Calculated properties

We ran r2SCAN+rVV10 on Pca2₁ HfO₂ with 6.25% Co on cation sites, compensated by vacancies on 3.12% of O sites (zero pressure, one Hf₃₀Co₂O₆₂ SQS) (remark: not checked against measurements) and found that its calculated band-gap energy (counting any defect levels) is 2.05 eV. We ran transition-state theory on ωB97M-V//r2SCAN+rVV10 on the reaction [C2H5O]* + MoOCl4 → Cl* + [C2H5O]MoOCl3 at a full inhibitor layer of ethanol (bound by EtOH + OH* → C2H5O* + H2O; 3.4 per nm²), less one molecule per cell, on a-SiO₂ slab with 4.1 surface OH per nm² (supercell area 1.45 nm², p_gas = 10 Pa) (remark: not checked against measurements; one patch of a glass that a learned potential made; the slab has a lower form; with estimated vibrations) and found that its log10 of the site-normalised net rate (s⁻¹) at 250 °C, parallel reactions not considered is -4.4, its log10 of the site-normalised net rate (s⁻¹) at 400 °C, parallel reactions not considered is -3.7 and its log10 of the site-normalised net rate (s⁻¹) at 550 °C, parallel reactions not considered is -3.2. We ran HSE06 on r2SCAN geometries on a Ga atom (bonded to 4 O; 3.69 Å from the defect) at interstitial H (charge -1; as H on metal; nearest metals Zn at 1.7 Å, In at 1.9 Å, In at 3.0 Å, In at 3.3 Å and Ga at 3.4 Å) in amorphous In-Ga-Zn oxide (In:Ga:Zn = 3:1:1) (remark: such values missed their lab check; a learned potential made the glass; usually not the lowest form at this charge) and found that its ⁷¹Ga quadrupolar coupling constant C_Q is 30.2 MHz. We ran RPBE on rescaled r2SCAN geometries on the B–vacancy complex in iridium in Fm3̄m (equilibrated vacancies, P_B₂H₆ = P_H₂ = 1 bar, provided no compound phase forms) (remark: not checked against measurements; beyond the dilute limit, so only a formal value) and found that its common logarithm of the equilibrium B-to-host atom ratio in solid solution at 800 °C is 0.2. When atomic nitrogen adsorbed on tungsten (110) is calculated with RPBE//rev-vdW-DF2 (remark: the same calculation in rev-vdW-DF2 missed its lab check), the formation energy w.r.t. NH₃(g) + H₂(g) is -0.72 eV. We ran HSE06 on r2SCAN geometries on a Zn atom (bonded to 4 O; 3.54 Å from the defect) at an O vacancy (charge 0; the missing O was bonded to 2 Ga and 1 Zn; nearest metals Ga at 1.6 Å, Ga at 1.7 Å, Zn at 2.6 Å, Ga at 3.3 Å and Zn at 3.5 Å) in InGaZnO₄ in a low-density amorphous state at 5.24 g/cm³ (remark: such values missed their lab check; a learned potential made the glass) and found that its ⁶⁷Zn NMR quadrupolar coupling parameter C_Q is 20.5 MHz. When the elementary step CCHCHCHCHC* + O* → CCHCHCCHC* + OH* on Ru(101̄1) is calculated with rev-vdW-DF2 (remark: this method missed its lab check), the barrier height from the separately adsorbed reactants is 1.38 eV. When the junction of two (0001)-oriented hexagonal close-packed ruthenium crystals separated by 4 atomic planes of (001)-oriented TiN in the sodium chloride structure (bottom-to-top order, 16:11:16 commensurate interface supercell (surface cells per layer), max. strain 2.1%, layer-to-layer twist of close-packed rows 4°, then 4°) is calculated with r²SCAN (remark: this method missed its lab check; an idealized interface), the adhesion strength as work of adhesion, TiN to overlying Ru is 2.06 J/m2.